Calculated properties

1. GeSiO4 (P-42_1m, No. 113), neutral Si vacancy (V_Si), 24 atoms per supercell, pure elements as reference: r2SCAN (remark: doubtful: it includes the strain energy of another functional's geometry) formation energy 15.21 eV
2. Ga2InSbAs2 (11-20) (P3m1, No. 156), 4.3 Å slab: HSE06 calculated band gap 1.95 eV
3. ZrHf3Se5S3, isolated sheet: PBE0@PBE electron affinity 4.45 eV
4. Au3Pd2, thin (100)-oriented layer, film thickness ~8 Å, {211}-oriented with respect to the parent cubic axes, Co in place of the outermost Pd: PBE work function 4.62 eV